The (111) face of CuPrGe2 (Cmcm) was studied in r²SCAN, where its work function φ equals 3.63 eV. Within r²SCAN, Co4NbZr (F-43m) is found to have a lowest antisite pair formation energy of -0.49 eV.